clean TiN(100) vs. amorphous Si3N4 (4.3 NH2/nm², 4.3 NH/nm²), initial uptake of (2,4-dimethylpentadienyl)(ethylcyclopentadienyl)ruthenium after the inhibitor acetic acid (100 Pa; a full layer wherever it stays), under 10 Pa of precursor / transition-state theory on rev-vdW-DF2//r²SCAN+rVV10 (no better than guessing on published processes) (remark: this method missed its lab check on sticking probabilities; first steps on ideal surfaces, not a film's selectivity; one patch of a glass that a learned potential made; the slab has a lower form; this approach missed its lab check on selectivity; uptake on Si3N4 is rough; uptake on TiN(100) may be too low) / decades of uptake selectivity, TiN(100) over Si3N4, at 150 °C: -37.9 / decades of uptake selectivity, TiN(100) over Si3N4, at 250 °C: -30.8 / decades of uptake selectivity, TiN(100) over Si3N4, at 350 °C: -26.0